Crystal & Space group & Functional & Remark & Result \\
\hline
C1 N4 Zr2 & P$\bar{3}$m1, trigonal & DFT (PBEsol) & - & hole eff. mass (directional harmonic avg.) 2.625 m0; polycrystalline shear modulus in the Voigt-Reuss-Hill approximation 33.37 GPa; E$_{VRH}$ 93.96 GPa; C$_{11}$ 230.2 GPa; C$_{12}$ 146.8 GPa \\
Mg4SSe2Te & R3m & AM05 & - & hole eff. mass (directional harmonic avg.) 0.480 m0 \\
ordered MgS$_{0.25}$Te$_{0.75}$ & Amm2, orthorhombic & r²SCAN+D3(BJ) & - & hole eff. mass (directional harmonic avg.) 0.486 m0 \\
Li2RaSnSe4 & I-42m & PBEsol+SOC & - & hole eff. mass (directional harmonic avg.) 0.804 m0 \\
K4Na2PSb & P-6m2 & DFT (r2SCAN) & - & hole eff. mass (directional harmonic avg.) 0.683 m0 \\
Sn5 Sr1 Te6 & C2/m, monoclinic & DFT (r2SCAN) & - & hole eff. mass (directional harmonic avg.) 0.101 m0 \\
RbNaPdC2 & P3m1 & DFT (r2SCAN) & doubtful & hole eff. mass (directional harmonic avg.) 0.764 m0 \\
ordered Cs$_{0.5}$Rb$_{0.5}$SrAs & P4mm, tetragonal & DFT (r2SCAN) & - & hole eff. mass (directional harmonic avg.) 0.778 m0 \\